DFT results

Ge2 Se1 Te1 [Pmn2$_1$, orthorhombic] by rev-vdW-DF2 (remark: doubtful: the gap is so narrow that the bands may be inverted) -> m$_e$* 0.29 mₑ
O5 Ta2 [Cmmm, orthorhombic], +1.5% (001) biaxial strain by SCAN (remark: doubtful) -> m$_e$* 0.43 mₑ
Ga1 In3 P4 [R3m, rhombohedral], -1.6% (0001) biaxial strain by PBEsol+D3(BJ) -> m$_e$* 0.09 mₑ
Mg3 Pb1 S4 [R3m, rhombohedral] by DFT (PBE) -> m$_e$* 0.78 mₑ